Computed values

We ran HSE06 (partly with r²SCAN force constants) + T-matrix and Boltzmann transport on Sb on the C site (Sb_C) in 4H-silicon carbide (P6₃mc, no. 186) (4H polytype, C(h) site, neutral charge state, 1 unpaired electron, defect concentration 1×10²⁰ cm⁻³) (remark: the same calculation in r2SCAN missed its lab check; leaves out scattering by the defect's spin or reorientation; from a small supercell, whose images affect the defect strongly) and found that its mean phonon-defect scattering rate τ⁻¹ at a frequency of 2 THz is 2.2 ns⁻¹, its mean phonon-defect scattering rate τ⁻¹ at a frequency of 3 THz is 44 ns⁻¹, its mean phonon-defect scattering rate τ⁻¹ at a frequency of 4 THz is 520 ns⁻¹, its mean phonon-defect scattering rate τ⁻¹ at a frequency of 6 THz is 72 ns⁻¹, its mean phonon-defect scattering rate τ⁻¹ at a frequency of 8 THz is 110 ns⁻¹ and its mean phonon-defect scattering rate τ⁻¹ at a frequency of 12 THz is 110 ns⁻¹.